Within Boltzmann equation in the hybrid HSE06, ScAlN2 (scandium aluminum nitride) in Pmc21, orthorhombic is found to have a ratio of coherences' conductivity κC to total lattice thermal conductivity at 300 K (Boltzmann equation, HSE06) of 0.00 %, a ratio of the largest to the smallest principal lattice thermal conductivity at 300 K calculated with the HSE06 hybrid functional of 1.5, a phonon thermal conductivity κph at 300 K in the direction of poorest heat conduction, calculated with HSE06 of 40.25 W/(m·K), a mean relative phonon linewidth at 300 K (HSE06) of 0.6 % and an average κL at 300 K (HSE06, BTE) of 53.45 W/(m·K).